| Formula | System | Theory | Magnetization integrated over the atomic spheres of the Cl at 61.87 fs [Bohr magnetons] | Magnetization integrated over the atomic spheres of the Cl at 74.31 fs [Bohr magnetons] | Magnetization integrated over the atomic spheres of the Cl at 89.17 fs [Bohr magnetons] | Magnetization integrated over the atomic spheres of the Cl at 106.77 fs [Bohr magnetons] | Magnetization integrated over the atomic spheres of the Cl at 126.57 fs [Bohr magnetons] |
|---|---|---|---|---|---|---|---|
| H-terminated Si(110) (one H per surface Si) after addition of 2.4 HCl per nm² | recoil ejection of Cl from the surface, kick along the outward normal to the Cl atom, which has 1 Cl-Si bond to the surface and lies 1.01 Å below the highest atom, 1.25 nm² cell at 0 K, one trajectory after a recoil of 9.322 eV | r²SCAN molecular dynamics | 0.00 | 0.00 | 0.39 | 0.45 | 0.49 |